First-principles data

formula; symmetry; system; theory; remark; result
bulk ZnCl2; Pna21; etch reaction ZnCl2(s) + 2 C2H6(g) → Zn(C2H5)2(g) + 2 HCl(g); rev-vdW-DF2//r2SCAN+rVV10; only r2SCAN+rVV10 has a lab check's verdict; overall reaction energy per removed atom 4.42 eV
Ge(110) surface with Cl termination; -; neutral P atom on Ge's site, 1.36 nm² cell; r2SCAN+rVV10; includes the strain of a crowded layer; "mean P–host bond length ⟨d⟩ at a site in the outermost atomic layer 2.43 angstrom; bond length averaged over all bonds from a second-atomic-layer P atom to the host lattice 2.39 angstrom; average bond length between P in the third atomic layer and its host neighbors 2.41 angstrom; mean length of the P atom's bonds to the host (in the fourth atomic layer) 2.43 Å; mean P-host bond distance (P in the 6th atomic layer) 2.43 angstrom; mean length of the P atom's bonds to the host (in the top atomic layer, without that site's Cl) 2.35 Å"